DFT results

gas-phase dissociation SnH2(NHMe2)⁻ (in loosely held pieces) → SnH(NHMe2) + H⁻; ωB97M-V//ωB97X-D3(BJ) (remark: not checked against measurements); dissociation energy at 0 K 2.44 eV
HfCl4 adsorbed on α-cristobalite SiO2(101) with 4.9 F per nm², coverage 0.61 per nm², intact; r2SCAN+rVV10; shortest bond from adsorbate Hf to surface F 2.56 Å; largest change in Hf-Cl bond length on adsorption 0.035 Å